DFT results

| Crystal | Symmetry | Theory | Enthalpy of formation [eV per atom] |
|---|---|---|---|
| NH4SbF6 | C2/c | r2SCAN+rVV10 | -1.83 |
| Cu3Ag | C2/m | DFT-r2SCAN | 0.09 |
| YPtGa4 | P-1 | DFT-r2SCAN | -0.62 |
| Sn2Si2O7 | P-1 | DFT-r2SCAN | -2.32 |